According to PBE, Ga2SiO5 in Pnnm ((010) in-plane biaxial strain of +1%, no out-of-plane cell relaxation) (remark: doubtful) has a hole eff. mass (directional harmonic avg.) of 4.115 m₀.